elementary step HCOOH* → COOH* + H* on CH3-covered Ru(0001) with 5.9 preadsorbed CH3 per nm², periodic surface cell of 1.02 square nanometres / rev-vdW-DF2 (remark: this method missed its lab check on clean surfaces' barriers) / activation barrier from the adsorbed reactant 0.41 eV / reverse activation barrier from the separately adsorbed products 1.24 eV / energy of the transition state less that on the clean surface, both relative to the gas 0.33 eV
amorphous indium gallium zinc oxide with an atomic ratio of In:Ga:Zn = 1:1:2, O atom (neighbours Ga at 1.85 Å (which has 4 O), Zn at 1.99 Å (3 O), Zn at 2.07 Å (3 O), Zn at 2.10 Å (4 O); 2.45 Å from the defect) at an O vacancy (charge 0; the missing O was bonded to 1 Ga and 3 Zn; nearest metals Ga at 1.4 Å, Zn at 1.7 Å, Zn at 1.7 Å, Zn at 2.3 Å and Zn at 3.3 Å) / r2SCAN (remark: such values missed their lab check; a learned potential made the glass) / quadrupole coupling C_Q of ¹⁷O -2.01 MHz / field-gradient asymmetry η 0.25
SiHCl3/a-Al2O3 (7.2 F nm⁻²), undissociated, 0.90 molecules/nm² / r2SCAN+rVV10 (remark: one small patch, and a learned potential made the glass; the surface is metastable, as it has a lower form; at best metastable, as a reacted form is lower in r2SCAN+rVV10) / deformation energy of the surface 0.14 eV / deformation energy of the adsorbate 0.08 eV / interaction energy of the deformed adsorbate and surface -0.93 eV / nonlocal dispersion term of the adsorption energy -0.28 eV / zero-point energy change on adsorption 0.02 eV / highest harmonic wavenumber of the adsorbate 2357 cm-1
the reaction Mo(CH2CHCH2)Cp(CO)2* → Mo(CH2CCH2)Cp(CO)2* + H* on Mo(321) precovered with 10.8 NH per nm², 1.67 nm² cell / harmonic transition-state theory on r2SCAN+rVV10//rev-vdW-DF2 (remark: the same calculation in rev-vdW-DF2 missed its lab check on clean surfaces' barriers; may be too fast, as any rise to the separated fragments isn't counted) / log10 of the reaction probability per collision from the gas (300 °C, if the layer doesn't block it) -7.3
w-AlN, O_{i}, μ_tot(q = +1) = 1 μB, μ_tot(q = 0) = 0 μB / HSE06 + one-dimensional multiphonon theory (remark: the same atoms are lower as another defect; from an extrapolated curve; such values missed their lab check badly, and real capture can be far faster) / direct multiphonon capture cross-section at 300 K (hole capture at charge 0) 5.3e-16 cm² / direct multiphonon capture cross-section at 150 K (hole capture at charge 0) 7.1e-16 cm² / direct multiphonon capture cross-section at 450 K (hole capture at charge 0) 4.5e-16 cm² / direct multiphonon capture coefficient at 300 K (hole capture at charge 0) 4.9e-09 cm³/s / activation energy of the capture cross-section near 300 K (hole capture at charge 0) -0.01 eV
ferroelectric orthorhombic HfO2, Al_{Hf}-v_{O} pair, charge +2, spin 1/2, on the O site with 4 Hf at a mean 2.18 Å, about C1 symmetry, nucleus: O with 1 Al at 1.96 Å and 2 Hf at 2.05 to 2.17 Å, 2.38 Å from the atom with the most spin / r2SCAN on HSE06 geometries (remark: the electron may be partly the host's own) / quadrupole coupling eQVzz/h of ¹⁷O -2.59 MHz / net spin on the atom (in its Voronoi cell) 0.214 electrons
amorphous In-Ga-O with In:Ga = 1:5, Ga atom (with a share of the trapped electrons; neighbours O at 1.85, 1.91 and 1.98 Å; nearest metal Ga at 2.44 Å; 4.99 Å from the defect) at interstitial H (charge -1; as a hydroxyl; nearest metals Ga at 2.6 Å, Ga at 2.6 Å, Ga at 2.7 Å, Ga at 2.8 Å and Ga at 3.0 Å) / LAK on r2SCAN geometries (remark: such values missed their lab check; a learned potential made the glass; metals trap two of the electrons, and in HSE06 such forms are almost never as stable as charge +1; includes a lasting rearrangement of the glass) / quadrupole coupling C_Q of ⁷¹Ga -31.5 MHz / field-gradient asymmetry η 0.64
gas-phase ion-pair formation e⁻ + Si(OMe)3(Me-amd) → Si(OMe)2(Me-amd)⁺ + OCH3⁻ + e⁻, Me-amd: N,N'-dimethylacetamidinato / B2GP-PLYP-D3(BJ)//ωB97X-D3(BJ) (remark: not checked against measurements) / thermochemical threshold energy at 0 K 7.47 eV